Computed values

crystal	symmetry	system	method	remark	result
Pb2HgS2Cl2	No. 12	+2% biaxial strain in the (001) plane	SevenNet-l3i5 (machine-learned potential)	-	volume 33 Å³ per atom
ScMn2In4	No. 139	-	HISS	-	DOS near EF (about ±0.2 eV) 0.363 states/eV per atom; spin polarisation near the Fermi level -6.65 %; largest local spin magnetic moment μ_spin 4.464 μ_B
C4H12Br4FeAs	No. 216	-	LDA+U	-	largest local spin magnetic moment μ_spin 3.942 μ_B
Sr2PtAuAl12	No. 139	-	DFT (r2SCAN)	-	DOS near EF (about ±0.4 eV) 0.232 states/eV per atom
Mn3Co3Ni2	No. 71	-	HSE12s	-	magnetic moment 2.2 Bohr magnetons per atom
Cu5PtNi2	I4/mmm	-	AM05+SOC	-	DOS near EF (about ±0.2 eV) 0.824 states/eV per atom
Fr3YLu2S6	No. 12	at 1 GPa	DD-r2SCANH	-	theoretical minimum direct band gap 4.043 eV
TaWCSi	No. 160	-	DFT-LDA	doubtful: it includes the strain energy of another functional's geometry	E_form -0.2 eV/atom